Crystal & Space group & System & measured & Method & Remark & Result \\
\hline
Be2TeS & P-4m2 & - & - & PET-OMAD-S+D3(BJ) (machine-learned potential) & - & lowest optical phonon at the zone centre (negative if imaginary) 145.7 cm⁻¹ \\
Tl & P6_3/mmc & (0001) plane strained biaxially by +0.5% & - & r2SCAN & doubtful: the k-mesh, or the interpolation on it, may be too coarse & lowest optical phonon at the zone centre (negative if imaginary) 31.18 cm⁻¹ \\
NiAs-type BaO & P63/mmc & - & BaO (Fm-3m): electronic permittivity = 3.9 (from n squared); BaO (halite type, Fm-3m): refractive index = 1.958 (at 589 nm) & r2SCAN & - & lowest optical phonon at the zone centre (negative if imaginary) 79.13 cm⁻¹; mean electronic relative permittivity 4.178; long-wavelength refractive index (mean over directions) 2.044; birefringence (extraordinary less ordinary index) 0.046 \\
KLaNBr & R3m & - & - & AM05 & - & lowest optical phonon at the zone centre (negative if imaginary) 71.37 cm⁻¹ \\
cadmium lead sulfide CdPbS2 & R3m & - & - & PET-OMAD-S (machine-learned potential) & - & lowest optical phonon at the zone centre (negative if imaginary) 18.28 cm⁻¹ \\
GeN8Si5 & I-4 & - & - & LDA & - & lowest optical phonon at the zone centre (negative if imaginary) 222.4 cm⁻¹ \\
magnesium zinc oxide Mg2ZnO3 & P-3m1 & - & - & PBE & - & lowest optical phonon at the zone centre (negative if imaginary) 130.5 cm⁻¹ \\
indium lithium oxide In3Li5O4 & Pm & - & - & SevenNet-l3i5 (machine-learned potential) & doubtful: it relaxed to a cell whose proportions differ from the given one's by over 8% & lowest optical phonon at the zone centre (negative if imaginary) -213.7 cm⁻¹ \\
tin hafnium germanide SnHfGe2 & R3m & - & - & MACE-MPA-0 (machine-learned potential) & - & lowest optical phonon at the zone centre (negative if imaginary) 19.56 cm⁻¹ \\
Ti4C3N & Pm-3m & - & - & PBE & - & lowest optical phonon at the zone centre (negative if imaginary) 284.7 cm⁻¹ \\
B11 ZrAg & P4/nmm & - & - & EAM (force field) & doubtful: it relaxed to a cell whose proportions differ from the given one's by over 8% & lowest optical phonon at the zone centre (negative if imaginary) 116.5 cm⁻¹ \\
wurtz-stannite CdLi2S4Sn & - & (001) plane strained biaxially by +2.4% & - & PBEsol & - & lowest optical phonon at the zone centre (negative if imaginary) 42.52 cm⁻¹; mean electronic relative permittivity 5.108; long-wavelength refractive index (mean over directions) 2.260 \\
Zn2SSe & P3m1 & - & - & LDA & - & lowest optical phonon at the zone centre (negative if imaginary) 54.43 cm⁻¹ \\
anatase O2Ti & I4_1/amd & uniaxial [001] strain of -2.4% & - & Buckingham (force field) & - & lowest optical phonon at the zone centre (negative if imaginary) 229.9 cm⁻¹ \\
CaHMgN & I4_1md & - & - & PBE & - & lowest optical phonon at the zone centre (negative if imaginary) 46.06 cm⁻¹; mean electronic relative permittivity 6.004; long-wavelength refractive index (mean over directions) 2.450 \\
InAlAsSb & Pmm2 & - & - & PBE+D3(BJ) & - & lowest optical phonon at the zone centre (negative if imaginary) 53.11 cm⁻¹ \\
SnGe3Se4 & C2/m & - & - & PET-MAD-S 1.6 (machine-learned potential) & - & lowest optical phonon at the zone centre (negative if imaginary) -85.78 cm⁻¹ \\
HfTi3O8 & C222 & - & - & r2SCAN & - & lowest optical phonon at the zone centre (negative if imaginary) 76.48 cm⁻¹; mean electronic relative permittivity 5.425; long-wavelength refractive index (mean over directions) 2.329 \\
magnesium mercury telluride MgHgTe2 & P3m1 & - & - & WC & - & lowest optical phonon at the zone centre (negative if imaginary) 28.19 cm⁻¹ \\
BLiSe2 & P3m1 & - & - & PET-OMAD-S (machine-learned potential) & - & lowest optical phonon at the zone centre (negative if imaginary) 89.38 cm⁻¹ \\
Al4AsP3 & P-4m2 & (001) plane strained biaxially by +2.25% & - & PBE & - & lowest optical phonon at the zone centre (negative if imaginary) 99.04 cm⁻¹; mean electronic relative permittivity 8.592; long-wavelength refractive index (mean over directions) 2.931 \\
HfSSe & P3m1 & - & HfSSe (CdI2 type, P-3m1): electronic permittivity = 9.8 (in the basal plane, 298 K, infrared reflectance) & PBE+D3(BJ) & - & lowest optical phonon at the zone centre (negative if imaginary) 108.4 cm⁻¹; mean electronic relative permittivity 11.01 \\
In2PAs & R3m & - & - & SevenNet-l3i5 (machine-learned potential) & - & lowest optical phonon at the zone centre (negative if imaginary) 52.35 cm⁻¹ \\
Ga3SbN4 & P3m1 & - & - & PET-MAD-S 1.6 (machine-learned potential) & - & lowest optical phonon at the zone centre (negative if imaginary) 49.41 cm⁻¹ \\